Calculated properties

rhombohedral ordered In0.5Al0.5Sb (space group R3m) (+0.75% biaxial strain in the (0001) plane) was studied in PBE, where its hole effective mass (harmonic mean over directions) equals 0.072 m_e.